Simulation summary

| Compound | Space group | Case | Functional | Result |
|---|---|---|---|---|
| Ba3Bi2Te2S4 | R-3m | hole-type charge carriers | HSE06 with spin–orbit coupling | 600 K Seebeck coefficient when doped to 1e+18 carriers per cubic centimeter 78 uV/K; 600 K Seebeck coefficient when doped to 1e+19 carriers per cubic centimeter 232 uV/K; 600 K Seebeck coefficient when doped to 1e+20 carriers per cubic centimeter 82 uV/K |
| InGaAl2O6 | C2/c | hole-type charge carriers | HSE06 with spin–orbit coupling | 600 K Seebeck coefficient when doped to 1e+18 carriers per cubic centimeter 723 uV/K; 600 K Seebeck coefficient when doped to 1e+19 carriers per cubic centimeter 525 uV/K; 600 K Seebeck coefficient when doped to 1e+20 carriers per cubic centimeter 328 uV/K; 600 K Seebeck coefficient when doped to 1e+21 carriers per cubic centimeter 140 uV/K |